Task: estimate the r2SCAN+rVV10 result for Pt(001) deposited on Li<sub>2</sub>O(110).
Answer: spacing 2.10 Å

Q: What does r2SCAN+rVV10 give for CuAu(101) on PbF2(111) (fluorite structure)?
A: The spacing is 1.98 Å.